Simulation summary

| Crystal | Space group | Case | Method | Remark | Result |
|---|---|---|---|---|---|
| amorphous Ga2O3 | - | O atom (bonded to 3 Ga; 2.83 Å from the defect) at an O vacancy holding one H (charge +1; as H on metal; the missing O was bonded to 3 Ga; nearest metals Ga at 1.8 Å, Ga at 2.2 Å, Ga at 2.3 Å, Ga at 3.1 Å and Ga at 3.6 Å) | r2SCAN | not checked against measurements; a learned potential made the glass; without the cell's charged background, about 0.2 eV higher per unit of positive charge; with the core hole its sign may differ | initial-state chemical shift of the O 1s binding energy from its mean in the defect-free film -0.14 eV; initial-state chemical shift of the O 1s XPS binding energy from the same atom's defect-free value 0.01 eV |
| bare CoSi2(111), ending in a Si-Co-Si trilayer | - | surface Si atom (bonded to 3 Co and 2 Si, and to Cl of the adsorbate; 0.1 Å below the adsorbate-free surface's top heavy atom; one of 2 alike) beside intact adsorbed WOCl4, coverage 0.91 per nm² | r2SCAN on r2SCAN+rVV10 geometries | partly dissociated, with a bond stretched by over 18%; at best metastable, as a reacted form is lower | Bader atomic charge q(Si) in the electronic ground state 0.71 e; Bader charge on Si in the core-hole state, including the charge of the hole -0.15 e |
| amorphous indium-zinc oxide (2:1 In:Zn) | - | In atom (bonded to 5 O at 2.02 to 2.19 Å), non-defective cell, melt-quench realization 6 | r2SCAN | such values missed their lab check, which had only other elements; a learned potential made the glass; the sign means little, as η is near 1 | QCC C_Q for In-115 187 MHz; η (EFG) 0.92 |
| reaction Ir(Cp)* + H* → Ir* + CpH* on Ir(100) | - | - | r2SCAN+rVV10//rev-vdW-DF2 | this method puts whole depositions too far uphill | reaction energy E_rxn, non-interacting separate adsorbates 0.71 eV |
| 4H-SiC | P63mc | Si on C's site next to vanadium (V, which isn't a vacancy) on Si's site, 4H polytype, charge +3, Cs symmetry, local vibrational mode: the 2nd highest of 4, mostly of atoms other than the defect's Si, in a phonon gap | RPBE at r2SCAN's lattice | its lab check passed, but had no case like this | wave number within the harmonic approximation 686 1/cm |
| amorphous mixed oxide of indium, gallium and zinc in the atomic proportions 2:1:3 | - | O atom (neighbours Zn at 1.85 Å (which has 3 O), Zn at 1.93 Å (4 O), In at 2.07 Å (5 O); 3.37 Å from the defect) at an O vacancy (charge +2; the missing O was bonded to 1 Ga and 3 Zn; nearest metals Zn at 2.3 Å, Zn at 2.4 Å, Zn at 2.6 Å, Ga at 3.0 Å and Zn at 3.4 Å) | HSE06 ΔSCF on r2SCAN geometries | not checked against measurements; a learned potential made the glass; without the cell's charged background, about 0.2 eV higher per unit of positive charge | O 1s chemical shift in binding energy, referenced to the average of all O sites in the defect-free film 0.37 eV |
| gaseous CH2FCF2 | - | name: 1,1,2-trifluoroethyl radical | G0W0@ωB97X-D3(BJ)//ωB97X-D3(BJ) | not checked against measurements | ionisation energy of occupied level 13, counted from the highest, degenerate levels grouped 20.1 eV; ionisation energy of occupied level 14, counted from the highest, degenerate levels grouped 22.3 eV; ionisation energy of occupied level 15, counted from the highest, degenerate levels grouped 25.6 eV; ionisation energy of occupied level 16, counted from the highest, degenerate levels grouped 38.0 eV; ionisation energy of occupied level 17, counted from the highest, degenerate levels grouped 38.7 eV; ionisation energy of occupied level 18, counted from the highest, degenerate levels grouped 40.1 eV |
| zinc-blende indium phosphide | - | As_In center, total magnetization (μB): 1 for q = +1, 0 for q = 0 | DD-r2SCAN | such values missed their lab check | vertical emission energy for radiative capture of an electron by the defect in charge state +1 0.37 eV; Franck-Condon photoionization energy for electron release from charge 0 0.74 eV; vertical luminescence energy for valence-band hole capture, initial defect charge 0 0.74 eV; Franck-Condon photoionization energy for hole release from charge +1 1.11 eV |